Calculated properties

Calculations on a surface Hf atom (bonded to 3 O and 3 F, and to O of the adsorbate; 2.6 Å below the adsorbate-free surface's top heavy atom) beside intact adsorbed HCOOH on a-HfO2 (6.7 F/nm²) (coverage 0.84 per nm²) with r²SCAN+rVV10 (remark: one small patch, and a learned potential made the glass; the surface is metastable, as it has a lower form; at best metastable, as a reacted form is lower; a bond of the surface opens) yield a min. Hf-O bond distance of 1.98 angstrom, a maximum Hf–O bond length of 2.06 angstrom, a min. Hf-F bond distance of 2.01 angstrom, a maximum Hf–F bond length of 2.27 angstrom and a surface–adsorbate Hf–O bond length of 2.64 angstrom.